Simulation summary

ordered Mg₀.₁₂₅Cd₀.₈₇₅Se₀.₃₇₅Te₀.₆₂₅ (Cm), substitutional Sb on the Se site (site 1 of 2), on 1 of 6 sublattice sites by GAM → substitutional energy 1.95 eV
Y₂SbTe (P4/mmm), substitutional As on the Sb site, on 1 of 8 sublattice sites by r²SCAN → lattice parameter a 4.357 Å, lattice constant c 6.157 Å, average of the 6 shortest interatomic distances from the doping site 2.955 Å, per-atom volume change ΔV/V0 -1.104 %
Hf₂Zr₂Al₃ (Cmmm), neutral Hf-on-Al antisite (site 1 of 2), supercell of 28 atoms by HSE → electronic density of states near the Fermi level (within about 0.4 eV) 0.520 states/eV per atom
In2Sb2Te5S (Cm) by r2SCAN+D3(BJ)-ATM → atomic volume 31.1 Å³/atom
HfNb₂VC₄ (I4/mmm) by GGA-PBEsol → electronic density of states near the Fermi level (within about 0.2 eV) 0.394 states/eV per atom, polycrystalline shear modulus in the Voigt-Reuss-Hill approximation 206.8 GPa, VRH-averaged elastic modulus E 503.7 GPa, C11 649.2 GPa, C12 114.4 GPa, C13 120.1 GPa
MnPt₃Cu (Cmcm), (001) surface, thickness t = 7.7 Å by GGA-PBEsol (remark: not the ground state) → electronic density of states near the Fermi level (within about 0.2 eV) 0.840 states/eV per atom, spin polarisation near the Fermi level 22.31 %, largest single-site spin moment (m_max) 3.950 Bohr magnetons
In₆GaTe₄Se₃ (Cm), substitutional S on the Se site (site 3 of 3), on 1 of 9 sublattice sites by GGA-PBEsol → lattice parameter a 7.332 Å, unit-cell parameter b 4.218 Å, lattice constant c 24.06 Å, average of the 6 shortest interatomic distances from the doping site 2.785 Å, per-atom volume change ΔV/V0 -0.497 %
fluorite calcium fluoride, substitutional O on the F site, O doping level: 6.25% by r2SCAN+D4 → net spin magnetic moment per cell 1 Bohr magnetons, largest single-site spin moment (m_max) 0.881 Bohr magnetons
CoTiRhSe₄ (Cm), (010) surface, thickness t = 7.0 Å by r²SCAN → total magnetic moment per atom 0.29 μB per atom
wurtzite zinc selenide (P6₃mc), substitutional Ta on the Zn site, on 1 of 24 sublattice sites by GGA-PBEsol (remark: doubtful: it includes the strain energy of another functional's geometry) → substitutional energy 3.59 eV
PtGaAl₄ (I4₁/amd), (110) surface, thickness t = 6.3 Å by r2SCAN+SOC → work function Φ 4.66 eV
ScHfRhCo (F4̄3m), (110) surface, thickness t = 8.9 Å by GGA-PBEsol → specific surface energy 1.74 J/m²